When the band of the bend of SiH bonded to two Cl and N (mixed with the symmetric Si-N stretch of NH bonded to two Si; skeletal bend at SiH bonded to two Cl and N; the lower in wavenumber of 2 such; one mode per cell) at the reacting site after the step N-H* + SiHCl3 → N-SiHCl2* + HCl on β-Si3N4(0001) with 6.0 NH2 and 6.0 NH per nm² (1.5 nm² cell) is calculated with r²SCAN+rVV10 (remark: the product may have lower forms), the proportion of the band due to the named motion is 48 %.